Calculated properties

r2SCAN+rVV10 run on amorphous HfO2 surface bearing 6.7 OH groups per nm², full inhibitor layer of benzoic acid (bound by PhCOOH + OH* → C7H5O2* + H2O), 1.19 nm² cell, 5.0 molecules per nm² (remark: one patch of a glass that a learned potential made) finished: absolute energy of the slab's highest occupied level (vs. vacuum) = -5.00 eV, lowest unoccupied level of the slab relative to vacuum = -1.75 eV